Computed values

| compound | case | theory | remark | result |
|---|---|---|---|---|
| bare Ru(0001) | Zr atom (bonded to 3 N and 5 C) of intact adsorbed ZrCp(NMe2)3, coverage 0.99 per nm² | r2SCAN+rVV10 | - | r(Zr-N) 2.20 Å; shortest Zr–C bond length 2.64 Å; longest Zr–C bond length 2.69 Å; vertical offset Δz from the highest non-H atom of the pre-adsorption surface 2.7 Å |
| dried a-SiO2 slab with a free OH coverage of 1.4 nm⁻² and strained Si exposed at the surface | Zr atom (in C9H17N2Zr; bonded to 2 N and 5 C, and to O of the surface) of reacted ZrCp(NMe2)3 (split into C9H17N2Zr (on O) and C2H6N (on Si)), adsorption density 0.69 nm⁻² | r2SCAN+rVV10 | one small patch, and a learned potential made the glass; the surface is metastable, as it has a lower form; other products may be lower | r(Zr-N) 2.05 Å; shortest Zr–C bond length 2.50 Å; longest Zr–C bond length 2.58 Å; Zr(adsorbate)-O(surface) bond distance 2.04 Å; vertical offset Δz from the highest non-H atom of the pre-adsorption surface 1.3 Å |